IrCu2Zn in P4/nmm, (102) surface; DFT (r2SCAN); surface energy: 1.8 J/m²
TiTaIr₂(212) slab in P4/mmm; DFT (r2SCAN); surface energy: 2.4 J/m²
GdSn₂₂SbO₄₈ in Cmm2; r2SCAN, with PBEsol's ε∞; static permittivity: 12
Bi2MgS4 in C2/m, (001) surface; DFT (r2SCAN); surface energy: 0.1 J/m²
CdInBr₃ in Pnma; r2SCAN+rVV10; bulk modulus: 28 GPa
Heusler Co₂MnSn; DFT (r2SCAN); shear modulus: 92 GPa; Young's modulus: 235 GPa
NaBiS2 in C2/c, neutral Bi vacancy, Bi-rich; r2SCAN+rVV10; defect formation energy: 3.3 eV
Co₁₅Ge₄Si₂₆ in C2/m; DFT (r2SCAN); energy of formation: -0.3 eV per atom
Ca₂₆GeS₂₇ in Fm-3m; hybrid DFT (HSE06); theoretical band gap with spin-orbit coupling: 3.11 eV
KNaAs3 in Fddd; DFT (r2SCAN); theoretical least direct gap: 0.63 eV
CoGaAl₂(101) slab in P4₂/mnm, spin polarisation off; r2SCAN+rVV10; surface energy: 1.8 J/m²
Ra₄TiO₆ in I4/mmm; DFT (r2SCAN); energy of formation: -2.9 eV per atom
Ca₃IrN in Pnma; DFT (r2SCAN); volume: 21 Å³ per atom
LiCuMgSnS₄(10-1) slab in Pc; DFT (r2SCAN); surface energy: 0.6 J/m²
Mg₂PdAg in Fm-3m; DFT (r2SCAN); bulk modulus: 87 GPa
Mg₄Au₂O₃ in P-3m1; DFT (r2SCAN); volume: 12 Å³ per atom
chalcopyrite BeSnAs₂; hybrid DFT (HSE06); theoretical least direct gap: 1.51 eV
Mg₃Be₄Te₇ in P3m1; DFT (r2SCAN); density: 4.78 g/cm³; energy above competing phases: 103 meV/atom; cohesive energy: 3.20 eV/atom
Ba₄GeSe₂ in I-42d, spin polarisation off; DFT (r2SCAN); density: 5.13 g/cm³; cohesive energy: 4.03 eV/atom
La₃ThRu₆Os₂ in R-3m, species: O2; DFT (r2SCAN); energy given off on taking up O2: 11.64 eV per molecule; mass that the first step takes up as O2: 2.9 %
ordered In₀.₂Ga₀.₈N(312) slab in I-4; DFT (r2SCAN); surface energy: 1.9 J/m²
Rb2Ba3Mo3Re2O20 in I-4; DFT (r2SCAN); energy of formation: -2.5 eV per atom
Ni₄IrN(010) slab in Cmmm; DFT (r2SCAN) (remark: on (010), O next to Ni, H to N); barrier to splitting gaseous H2O in r2SCAN: 0.59 eV; barrier to splitting adsorbed H2O in r2SCAN: 0.87 eV; transition-state energy for splitting H2O in r2SCAN: 0.59 eV; energy of H2O's fragments side by side in r2SCAN: 0.40 eV
Cs₅Sc₂Te₄ in P-3m1; r2SCAN+rVV10; energy of formation: -1.0 eV per atom
Mg₅PtV₁₂O₃₆ in P-1; DFT (r2SCAN); electronic permittivity by r2SCAN: 5.42
KCaV₃O₉ in P-6c2; DFT (r2SCAN); density: 2.57 g/cm³; cohesive energy: 5.72 eV/atom
KPa₂ScP₄(0001) slab in R-3m; DFT (r2SCAN); surface energy: 0.6 J/m²
BaAuSi in P63/mmc, (10-12) surface; DFT (r2SCAN); work function: 3.1 eV
MgGa₂SiP₄ in I-4; G₀W₀@r2SCAN; theoretical excess of the least direct gap over the band gap by G0W0, before the exciton: 0.00 eV
Sr8Al12SnO24 in Pm-3m; hybrid DFT (HSE06); theoretical band gap: 1.5 eV
PdS₂ in P-1; r2SCAN+rVV10; shear modulus: 26 GPa; Young's modulus: 66 GPa
Cs2TeO4 in Pnma; r2SCAN+rVV10; energy of formation: -1.6 eV per atom